Computed values

crystal, symmetry, case, theory, remark, principal ²⁹Si hyperfine value (smallest in size) [MHz], principal ²⁹Si hyperfine value (middle in size) [MHz], principal ²⁹Si hyperfine value (largest in size) [MHz]
diamond cubic Si, Fd-3m, "vacancy of Si next to interstitial H, charge 0, spin 1/2, about Cs symmetry, nucleus: Si with 4 Si at 2.35 to 2.36 Å, 5.89 Å from the atom with the most spin", HSE06 hybrid DFT, the isotropic part lacks core polarization, -9.86, -10.3, -15.9
α-quartz SiO2, P3221, "substitutional Os on the Si site, charge +1, spin 1/2, about C2 symmetry, nucleus: Si with 4 O at 1.59 to 1.67 Å, 3.18 Å from the atom with the most spin, mean of 2 alike", HSE06 hybrid DFT, the isotropic part lacks core polarization, 0.03, 0.28, -1.68
4H-SiC, -, "Si-on-C antisite, 4H polytype, charge +1, spin 1/2, on the quasi-cubic site of C, about C1 symmetry, nucleus: Si with 3 C at 1.85 to 1.87 Å and 1 Si at 2.22 Å, 2.22 Å from the atom with the most spin", HSE06 hybrid DFT, the isotropic part lacks core polarization, 15.7, 17.0, -40.3
β-Si3N4, -, "N vacancy, charge +2, spin 1/2, on the N site with 3 Si at a mean 1.73 Å, about Cs symmetry, nucleus: Si with 3 N at 1.68 Å, 3.5 Å from the atom with the most spin", HSE06 hybrid DFT, this charge is never the stable one; the isotropic part lacks core polarization, -64.3, -64.5, -102
zinc blende SiGe, F-43m, "vacancy–B complex (V_Si–B_Ge), an ordered alloy, charge 0, spin 1/2, about Cs symmetry, nucleus: Si with 4 Ge at 2.40 to 2.41 Å, 6.08 Å from the atom with the most spin, mean of 2 alike", HSE06 hybrid DFT, the isotropic part lacks core polarization, -9.79, -10.2, -17.5
Si2N2O, Cmc21, "O on N's site next to a vacancy of N, charge -1, spin 1/2, about C1 symmetry, nucleus: Si with 1 O at 1.70 Å, 1 N at 1.88 Å and 2 Si at 2.25 to 2.36 Å, with the most spin", HSE06 hybrid DFT, the isotropic part lacks core polarization, -432, -442, -511